Calculated properties

Calculations on the loss of H⁺ from H2CO3 to give HCO3⁻ in water (ligand, in any protonation state: carbonate) with r2SCAN-D4/SMD//B3LYP-D4 with 12 explicit outer waters (remark: the method's mean absolute error on like measurements is 2.0 log units) yield an acid dissociation exponent at 25 °C of 2.9.
With r2SCAN-D4/SMD//B3LYP-D4 with no outer waters and a literature proton hydration energy, we obtain for the loss of H⁺ from [InCl(H2O)5]²⁺ to form [InCl(OH)(H2O)4]⁺ in aqueous solution (remark: the same calculation in ωB97M-V/SMD missed its lab check; the method's mean absolute error on like measurements is 4.0 log units) an acid dissociation exponent at 25 °C of 1.5.
With PBE0-D3(BJ)/SMD//B3LYP-D4 with no outer waters and a literature proton hydration energy, we obtain for the dissociation of aqueous [Zn(C2O4)(H2O)4] into [Zn(C2O4)(OH)(H2O)2]⁻, H⁺ and H2O (ligand, in any protonation state: oxalate) (remark: the same calculation in ωB97M-V/SMD missed its lab check; the method's mean absolute error on like measurements is 4.1 log units) an acid dissociation exponent at 25 °C of 9.9.
With r2SCAN-D4/SMD//B3LYP-D4 with no outer waters and a literature proton hydration energy, we obtain for the reaction [VOF3(H2O)2](aq) ⇌ [VOF3(OH)(H2O)]⁻(aq) + H⁺(aq) (remark: the same calculation in ωB97M-V/SMD missed its lab check; the method's mean absolute error on like measurements is 4.0 log units) an acid dissociation exponent at 25 °C of -0.1.